DFT results

* Ti6GaC in R-3, species: Br Cl2 F2: DFT-r2SCAN energy given off on taking up solid Br 2.06 eV per Br atom, first-stage gravimetric Br uptake capacity 129.9 %, energy release (−ΔE) on reactive uptake of Cl2 5.62 eV per molecule, first-step Cl2 uptake by mass 19.2 %, energy release (−ΔE) on reactive uptake of F2 9.98 eV per molecule, first-step F2 uptake by mass 15.4 %